crystal & symmetry & theory & mean atomic volume [A^3/atom] \\
\hline
Y$_2$Ru$_4$Ge$_2$AsP & Amm2, no. 38 & SOGGA & 16.6 \\